Q: What does HSE06 give for CsI4 in P21/c?
A: The calculated smallest direct band-gap energy Eg,dir is 2.51 eV.